Calculated properties

r2SCAN run on C4N4NiZn (space group P42/mcm) finished: electrons per atom (filled shells, N 2p) = 3.8, band centre from the valence band top (filled shells, N 2p) = -3.73 eV
r2SCAN run on Ti3WIr2 (space group Cmmm) finished: unscreened plasma energy of free electrons = 3.23 eV, least unscreened plasma energy over polarisations = 2.96 eV, lowest plasmon = 12.05 eV, sunlight absorbed by an opaque piece = 39 %, daylight through a 10 nm film = 11 %, width of hyperbolic range = 0.00 eV
r²SCAN+U run on NiO2Rb2 (space group I4/mmm) finished: mean Bader charge (Rb) = 0.83 e, mean Bader charge (Ni) = 0.74 e, mean Bader charge (O) = -1.20 e
r²SCAN+rVV10 run on Ba8Pd2Rh (space group C2/m) finished: mean Bader charge (Ba) = 0.63 e, mean Bader charge (Rh) = -1.84 e, mean Bader charge (Pd) = -1.60 e
r²SCAN+rVV10 run on Cu2GeTe4 (space group I-42m) finished: shear modulus = 10.4 GPa, Young's modulus = 28.7 GPa, Poisson ratio = 0.38, density = 6.17 g/cm³, hydrostatic bulk modulus = 38.9 GPa, universal anisotropy index = 1.3
r2SCAN run on WRhPt (space group I4mm) finished: electrons per atom (filled shells, W 5d) = 4.9, band centre from the Fermi level (filled shells, W 5d) = -3.37 eV, electrons per atom (filled shells, Rh 4d) = 8.2, band centre from the Fermi level (filled shells, Rh 4d) = -2.97 eV, electrons per atom (filled shells, Pt 5d) = 8.8, band centre from the Fermi level (filled shells, Pt 5d) = -4.09 eV
r²SCAN shifted to the HSE06 gap run on CdO6PbSe2 (space group R-3) finished: refractive index at long wavelengths = 2.04, electronic permittivity = 4.14, refractive index at 589 nm = 2.09, birefringence at long wavelengths = 0.125, birefringence at 589 nm = 0.129, Abbe number = 25
r²SCAN + SOC run on F7KO4Re2 (space group P2/c) finished: valence spin splitting = 0.00 meV, valence spin splitting coefficient α = 0.00 eV Å, conduction spin splitting = 0.00 meV, conduction spin splitting coefficient α = 0.00 eV Å